DFT results

InGaZnO<sub>4</sub> in a low-density amorphous state at 5.24 g/cm³, Zn atom (bonded to 5 O at 1.96 to 2.16 Å), quenched structure 2, no defects by r2SCAN with semicore states (remark: such values missed their lab check; a learned potential made the glass) → C_Q(⁶⁷Zn) 11.7 MHz